DFT results

BaNiOsO6 [P312] was studied in r2SCAN+U, where its magnetic moment equals 0.00 μB per atom.
cubic BaSO₄ was studied in r2SCAN, where its calculated density equals 4.00 g cm⁻³, its energy relative to the most stable decomposition products equals 152 meV per atom and its crystal binding energy relative to isolated atoms equals 5.03 eV per atom. When BaSO4 (Pnma) is measured, the cohesive energy is 2929 kJ/mol, or 5.06 eV per atom (298 K, enthalpy of atomisation at 298.15 K). When BaSO4 (orthorhombic, Pnma) is measured, the density is 4.5 g/cm³ (298 K).
Within r2SCAN, Na₃FeO₂ [Ibam] is found to have a mean atomic volume of 14.1 Å^3/atom.
Li₃Pd₂Ag₄Al₃ [I4/mmm] was studied in r2SCAN, where its formation energy from the elements equals -0.41 eV per atom.